| formula | symmetry | system | functional | remark | result | measured |
|---|---|---|---|---|---|---|
| Sn | Fm-3m | - | AM05 | - | computed VBM–CBM gap 0.00 eV | Sn (α): band gap 0.0 eV (300 K, direct) |
| spinel magnesium indium oxide | - | under 10 GPa pressure | HSE06@PBE | - | computed VBM–CBM gap 3.81 eV | - |
| Hf3Ge2SiN8 | Pm | - | PBEsol | doubtful | orientationally averaged effective hole mass (harmonic average) 1.434 m_0 | - |
| GaAlO3 | No. 155 | +2.4% [0001] uniaxial strain | PBE | - | unit-cell parameter a 4.918 angstrom; cell length c 13.69 angstrom; mass density 5.028 g/cm3; mean distance to the closest neighbouring atom 1.920 angstrom; shortest Al–X distance (X in the first shell) 1.894 angstrom; largest Al–ligand distance in the first coordination shell 2.013 angstrom | - |